Calculated properties

## 21R-silicon carbide, valence-band holes
r²SCAN with spin–orbit coupling results
Seebeck coefficient at 600 K (doping 1e+19 per cm³): 490 μV/K
Seebeck coefficient at 600 K (doping 1e+20 per cm³): 294 μV/K
Seebeck coefficient at 600 K (doping 1e+21 per cm³): 121 μV/K

## S2 Se2 V1 W1 (P-6m2), absolute temperature 600 K
r²SCAN+rVV10 results
median free path (heat carriers): 100 nm
median speed (heat carriers): 2.7 km/s
median lifetime (heat carriers): 23 ps